Calculated properties

The (1 1 0) surface plane of rubidium indium sulfide (RbInS2) (space group I-42d) (7.8 Å slab) was studied in MACE-MPA-0 (machine-learned potential), where its surface formation energy equals 0.30 J/m².